Calculations on a (010)-oriented surface of orthorhombic Ir5WTi6 (space group Cmmm) (19.3 Å film) with r²SCAN+D3(BJ)-ATM+SOC yield an average DOS within approximately ±0.2 eV of the Fermi level of 0.569 states/eV per atom.
Calculations on a (100)-oriented surface of tetragonal Cu4YAs2 (space group P4_2/mnm) (11.0 Å film) with DFT (r2SCAN) yield an average DOS within approximately ±0.2 eV of the Fermi level of 0.233 states/eV per atom.
With r²SCAN+D3(BJ), we obtain for the (010) surface of Y6Rh5Pd (space group Cmmm) (21.5 Å film) an average DOS within approximately ±0.2 eV of the Fermi level of 0.524 states/eV per atom.
Calculations on a (100) film of HfTi2Al2 (about 7 Å thick (on the ordered crystal's own axes)) with HSE12s yield an average DOS within approximately ±0.2 eV of the Fermi level of 0.730 states/eV per atom.
Calculations on a (11-20)-oriented surface of rhombohedral Sn2ZnNi4Y (space group R-3m) (4.2 Å film) with hybrid DFT (HSE06) yield an average DOS within approximately ±0.2 eV of the Fermi level of 0.612 states/eV per atom.
Calculations on the (10-10) surface of FePt2 (space group P-62m) (12.7 Å film) with r²SCAN+rVV10 yield an average DOS within approximately ±0.2 eV of the Fermi level of 0.647 states/eV per atom, a spin polarization around the Fermi energy of -54.46 % and a largest single-site spin moment (m_max) of 3.474 μ_B.
With r²SCAN+rVV10, we obtain for tetragonal Ir3Hf2Mg (space group P4/mmm) an average DOS within approximately ±0.2 eV of the Fermi level of 0.383 states/eV per atom.
Calculations on a (101)-oriented surface of tetragonal CuIr4 (space group I4/m) (9.6 Å film) with r²SCAN+SOC yield an average DOS within approximately ±0.2 eV of the Fermi level of 0.946 states/eV per atom.
With HISS+SOC, we obtain for TaNb2W3 (space group P4/mmm) an average DOS within approximately ±0.2 eV of the Fermi level of 0.667 states/eV per atom.
With DFT (r2SCAN), we obtain for monoclinic W2Ti2C3 (space group C2/m) an average DOS within approximately ±0.2 eV of the Fermi level of 0.329 states/eV per atom.
Calculations on a (100)-oriented surface of tetragonal Ir2LaGeSi (space group I4mm) (16.5 Å film) with DFT (r2SCAN) yield an average DOS within approximately ±0.2 eV of the Fermi level of 0.434 states/eV per atom.
Calculations on tetragonal ZnPd2LaMg (space group I-4m2) with DFT-PBEsol yield an average DOS within approximately ±0.2 eV of the Fermi level of 0.487 states/eV per atom.